Q: What does rev-vdW-DF2 give for the hydrogenation of iPr-amd by NH₃ to HiPr-amd and NH₂ on copper (111) (all species adsorbed) (HiPr-amd: N,N'-diisopropylacetamidine, iPr-amd: N,N'-diisopropylacetamidinate) (remark: this method missed its lab check)?
A: The activation energy Ea (reference: reactants adsorbed separately) is 0.81 eV.